Calculated properties

Si(100)-(2×1):Br with one Br per dimer Si atom, one impact of a neutral 75 eV Ar atom, 0° incidence, targeted 0.1 Å from the center of the widest gap between the uppermost atoms, passing 1.90 Å from Si at −1.2 Å and 0.15 Å from Si at −2.5 Å relative to the top, 0 K slab by PBEsol molecular dynamics (remark: not checked against measurements; one trajectory, not a mean) => maximum depth d_max of Ar below the topmost host atom (negative above it) 4.26 Å, maximum recoil energy ER,max over slab atoms 62.31 eV